First-principles data

RPBE run on C2H4 adsorbed on bare cubic TaN(100), distorted, coverage 0.65 per nm², intact (remark: the thin slab distorts; the surface is metastable, as it has a lower form) finished: shortest C-Ta bond length between adsorbate and surface = 2.24 Å
harmonic transition-state theory on r2SCAN+rVV10//rev-vdW-DF2 run on *CO₂ → *CO + *O over Ni(111) (remark: the same calculation in rev-vdW-DF2 missed its lab check on barriers) finished: log10 k_f(200 °C) in s⁻¹ = 8.4, log10 k_f(300 °C) in s⁻¹ = 8.9, log10 k_f(400 °C) in s⁻¹ = 9.1, log10(k_rev/s⁻¹) at 300 °C, per site at unit coverages = 0.1, log10 of the reaction probability per incident gas molecule at 300 °C = -3.2
r2SCAN+rVV10 run on layered hexagonal (held flat) Al0.75Sc0.25N with Lu on 4.17% of the cation sites, stress-free, one quasi-random Al34Sc12Lu2N48 cell finished: N effective coordination number = 4.5, mean N bond length = 2.006 Å
PBE0-D3(BJ)//ωB97X-D3(BJ) run on gas-phase dissociation SiCl(NHMe) → Si(NHMe) + Cl (remark: not checked against measurements) finished: bond cleavage energy at 0 K = 4.46 eV
RPBE//rev-vdW-DF2 run on AlH(CH₃)₂Cl* dissociation to AlH(CH₃)Cl* + CH₃* on Al₃Ti(110)-Al (remark: the saddle is mainly another motion than the bond's breaking) finished: E_a from the adsorbed reactant = 0.27 eV
DD-PBE0 on HSE06 geometries run on diamond cubic elemental silicon, substitutional B paired with substitutional S, charge 0, spin 1/2, about C3v symmetry, nucleus: S with 3 Si at 2.32 to 2.33 Å, part of the defect, 3.06 Å from the atom with the most spin (remark: probably depends on the cell's size; the isotropic part lacks core polarization) finished: isotropic hyperfine parameter a for ³³S = 144 MHz, ³³S axial hyperfine coupling constant b (where A∥ = a + 2b) = -0.41 MHz
rev-vdW-DF2 run on reaction Ti(N(CH3)2)2* + H* → Ti(N(CH3)2)* + HN(CH3)2* on Al-terminated γ-TiAl(110) (remark: this method puts whole depositions too far uphill) finished: reaction energy with each species adsorbed separately = 1.11 eV
ωB97M-V/C-PCM//B3LYP-D4 run on oxidative attack of peracetic acid on the Si–Sn bond of SiH₃–SnH₃ (a cluster mimicking SiGeSn) in aqueous medium, 3 further explicit waters, etchant at 1 mol/L, one-step oxidation (remark: this method missed its lab check) finished: free energy of activation ΔG_act (25 °C, max. rise from reactants or any prior minimum) = 117.1 kJ/mol, base-10 logarithm of the per-bond Eyring rate in s⁻¹ at 25 °C and an etchant concentration of 1 mol L⁻¹ = -7.7